| Crystal | Symmetry | Functional | Remark | K_0 [GPa] |
|---|---|---|---|---|
| NbRh2Zn | I4/mmm, no. 139 | PET-MAD-S 1.6 (machine-learned potential) | doubtful: it relaxed to a cell whose proportions differ from the given one's by over 8% | 217 |